First-principles data

foordite tin niobate, In substitutional on Sn / r2SCAN with HSE06 band edges / free-to-bound emission linewidth at room temperature (hole capture in charge state -1) 0.50 eV